Computed values

Formula; Case; Functional; Remark; Cu 2p3/2 core-level binding energy relative to E_F (calibrated against one experimental peak) [eV]; Cu 2p3/2 binding energy shift relative to the substrate peak [eV]
clean Cu(111) surface; "surface Cu atom (bonded to 9 Cu, and to Zn of the adsorbate; level with the adsorbate-free surface's top heavy atom; one of 3 alike) beside intact adsorbed ZnCl2, coverage 1.14 × 10¹⁴ cm⁻²"; PBEsol ΔSCF on r2SCAN+rVV10 geometries; "its lab check passed, but had no case like this; at best metastable, as a reacted form is lower"; 932.71; -0.10